First-principles data

transition-state theory on HSE06-D3(BJ)//r²SCAN+rVV10 gives the reaction N-H* + RuO4 → N-RuO3(OH)* (with one of the surface's N pulled off it and onto the Ru in the product's settled form) on monoclinic HfO2(001) after amination to coverages of 3.8 nm⁻² bridging NH2 and 3.8 nm⁻² bridging OH (cell footprint 1.06 nm², gas pressure set to 10 Pa) (remark: r2SCAN+rVV10 missed its lab check on sticking probabilities; includes a rearrangement of the surface; the slab has a lower form) a kB T² d ln k/dT for the reaction from the adsorbed state at 250 °C of 1.17 eV, a log10(k/s⁻¹) from the adsorbed state at 250 °C of 2.8 and a log10 of forward reaction events per site per second at 250 °C, disregarding the reverse reaction of -5.6.
transition-state theory on rev-vdW-DF2//r²SCAN+rVV10 predicts that the reaction Ru(tmm)(CO)3 → Ru(tmm)(CO)2* + CO* (Ru(tmm)(CO)3 = tricarbonyl(trimethylenemethane)ruthenium) at a full inhibitor layer of p-toluidine (bound by toluidine → C7H8N* + ½ H2; 1.9 per nm²), less one molecule per cell, on clean Ru(0001) (cell footprint 1.57 nm², gas pressure set to 10 Pa) (remark: not checked against measurements; an unconfirmed saddle; with estimated vibrations) has a kB T² d ln k/dT for the reaction from the adsorbed state at 250 °C of 0.56 eV, a log10(k/s⁻¹) from the adsorbed state at 250 °C of 7.7, a log10(k_−1/s⁻¹) for the reverse step at 250 °C of 6.3 and a log10 of forward reaction events per site per second at 250 °C, disregarding the reverse reaction of 4.2.
transition-state theory on rev-vdW-DF2//r²SCAN+rVV10 gives the reaction C6H9* + H2O → BuCCH + OH* at a full inhibitor layer of 1-hexyne (bound by BuCCH → C6H9* + ½ H2; 6.1 per nm²) on bare Cu(111) (1.48 nm² cell, gas at 10 Pa) (remark: r2SCAN+rVV10 missed its lab check on layers' densities and losses; includes a rearrangement of the surface) a kB T² d ln k/dT for the reaction from the adsorbed state at 250 °C of 0.64 eV and a log10(k/s⁻¹) from the adsorbed state at 250 °C of 4.7.
transition-state theory on HSE06-D3(BJ)//r²SCAN+rVV10 predicts that the reaction MoH(C5H5)2* + H2 → MoH2(C5H5)2* + H* (with that H on an atom that held the fragment, and then MoC10H12 leaves to the gas) on a-SiO2 at 4.1 OH nm⁻² with surface-bound O-MoH(C5H5)2* from the Cp2MoH2 + O-H* step with H2 elimination (cell footprint 1.45 nm², gas pressure set to 10 Pa) (remark: not checked against measurements; an approximate top, which may be no true saddle; one patch of a glass that a learned potential made; the precursor's own reaction is doubtful; the slab has a lower form) has a kB T² d ln k/dT for the reaction from the adsorbed state at 250 °C of 1.23 eV, a log10(k/s⁻¹) from the adsorbed state at 250 °C of -0.2, a log10(k_−1/s⁻¹) for the reverse step at 250 °C of -0.2 and a base-10 logarithm of the reactive sticking coefficient, 250 °C of -12.7.
transition-state theory on rev-vdW-DF2//r²SCAN+rVV10 gives the reaction [C4H9S]* + CCTBA → [C4H9S]Co2(CO)5(C6H10)* + CO (CCTBA = dicobalt hexacarbonyl tert-butylacetylene) at a full inhibitor layer of butanethiol (bound by BuSH → C4H9S* + ½ H2; 5.6 per nm²) on bare TiN(100) (1.78 nm² cell, gas at 10 Pa) (remark: not checked against measurements; from a constrained structure, not a true saddle; its electronic state is in doubt; the reference layer relaxed to a lower form; with estimated vibrations) a kB T² d ln k/dT for the reaction from the adsorbed state at 250 °C of 6.59 eV and a log10(k/s⁻¹) from the adsorbed state at 250 °C of -50.6.
transition-state theory on rev-vdW-DF2//r²SCAN+rVV10 predicts that the reaction [C3H5O]* + Hf(NMe2)4 → NMe2* + [C3H5O]Hf(NMe2)3 (Hf(NMe2)4 = tetrakis(dimethylamido)hafnium) at a full inhibitor layer of acetone (bound by acetone → C3H5O* + ½ H2; 4.7 per nm²) on clean W(110) (cell footprint 1.48 nm², gas pressure set to 10 Pa) (remark: not checked against measurements; with estimated vibrations) has a kB T² d ln k/dT for the reaction from the adsorbed state at 250 °C of 1.86 eV, a log10(k/s⁻¹) from the adsorbed state at 250 °C of -9.4, a log10(k_−1/s⁻¹) for the reverse step at 250 °C of -0.8 and a base-10 logarithm of the reactive sticking coefficient, 250 °C of -23.2.
transition-state theory on r²SCAN+rVV10 gives the reaction Ru(dmbd)(CO)3 → Ru(dmbd)(CO)2* + CO (Ru(dmbd)(CO)3 = tricarbonyl(2,3-dimethylbutadiene)ruthenium) on (2×1)-reconstructed Si(100) with each dimer capped by one OH and one H (OH groups all on the same side of the row) (cell footprint 1.18 nm², gas pressure set to 10 Pa) (remark: this method missed its lab check on sticking probabilities; with estimated vibrations) a kB T² d ln k/dT for the reaction from the adsorbed state at 250 °C of 1.69 eV, a log10(A / s⁻¹) for the reaction from the adsorbed state at 250 °C of 13.2, a log10(k/s⁻¹) from the adsorbed state at 250 °C of -3.1, a log10(k_−1/s⁻¹) for the reverse step at 250 °C of 10.5 and a base-10 logarithm of the reactive sticking coefficient, 250 °C of -15.6.
transition-state theory on optB88-vdW//r²SCAN+rVV10 predicts that the reaction MoCl5 → MoCl4* + Cl* at a full inhibitor layer of pinacolborane (bound by HBpin → BC6H12O2* + ½ H2; 2.6 per nm²) on clean Mo(110) (cell footprint 1.54 nm², gas pressure set to 10 Pa) (remark: not checked against measurements; each molecule is taken to wait as the bound ion; from a constrained structure, not a true saddle; the adsorbed precursor is ionized, so this holds only at about one per cell; the top may be a constrained point on the way into the layer; with estimated vibrations) has a kB T² d ln k/dT for the reaction from the adsorbed state at 400 °C of 1.96 eV and a log10(k/s⁻¹) from the adsorbed state at 400 °C of -2.3.
transition-state theory on optB88-vdW//r²SCAN+rVV10 predicts that the reaction N-H* + MoCl5 → N-MoCl4* + HCl at a full inhibitor layer of phenol (bound by phenol → C6H5O* + H*; 1.7 per nm²) on amorphous Si3N4 film surface with NH2 and NH site densities of 4.3 and 4.3 nm⁻², respectively (cell footprint 1.16 nm², gas pressure set to 10 Pa) (remark: not checked against measurements; its edge-sharing tetrahedra may be unusually reactive; one patch of a glass that a learned potential made; the slab has a lower form; with estimated vibrations) has a kB T² d ln k/dT for the reaction from the adsorbed state at 400 °C of 1.02 eV, a log10(k/s⁻¹) from the adsorbed state at 400 °C of 5.6, a log10(k_−1/s⁻¹) for the reverse step at 400 °C of 9.1 and a base-10 logarithm of the reactive sticking coefficient, 400 °C of -1.1.
transition-state theory on r²SCAN+rVV10 predicts that the reaction HfCl4 → HfCl3* + Cl* on bare β-Mo2N(001) (cell footprint 1.44 nm², gas pressure set to 10 Pa) (remark: this method missed its lab check on sticking probabilities; r2SCAN+rVV10's magnetism here may be an artefact; the slab has a lower form) has a kB T² d ln k/dT for the reaction from the adsorbed state at 250 °C of 0.87 eV, a log10(A / s⁻¹) for the reaction from the adsorbed state at 250 °C of 13.4, a log10(k/s⁻¹) from the adsorbed state at 250 °C of 5.0 and a log10 of forward reaction events per site per second at 250 °C, disregarding the reverse reaction of 4.1.
transition-state theory on ωB97M-V//r²SCAN+rVV10 gives the reaction Ru(tmm)(CO)3 → Ru(tmm)(CO)2* + CO (Ru(tmm)(CO)3 = tricarbonyl(trimethylenemethane)ruthenium) on bare amorphous Al2O3 (1.11 nm² cell, gas at 10 Pa) (remark: r2SCAN+rVV10 missed its lab check on sticking probabilities; one patch of a glass that a learned potential made; the adsorbed molecule has a nearly broken bond) a kB T² d ln k/dT for the reaction from the adsorbed state at 250 °C of 1.18 eV and a log10(k/s⁻¹) from the adsorbed state at 250 °C of 3.4.
transition-state theory on rev-vdW-DF2//r²SCAN+rVV10 predicts that the reaction O-H* + Ru(tmm)(CO)3 → O-Ru(CO)3(tmm·H)* (Ru(tmm)(CO)3 = tricarbonyl(trimethylenemethane)ruthenium) at a full inhibitor layer of aniline (bound by aniline + OH* → C6H6N* + H2O; 2.7 per nm²), less one molecule per cell, on amorphous MoO3 with 4.1 OH per nm² (a model of molybdenum's native oxide) (1.46 nm² cell, gas at 10 Pa) (remark: not checked against measurements; from a constrained structure, not a true saddle; one patch of a glass that a learned potential made; with estimated vibrations) has a kB T² d ln k/dT for the reaction from the adsorbed state at 250 °C of 1.02 eV, a log10(k/s⁻¹) from the adsorbed state at 250 °C of 3.4 and a log10 of forward reaction events per site per second at 250 °C, disregarding the reverse reaction of -2.8.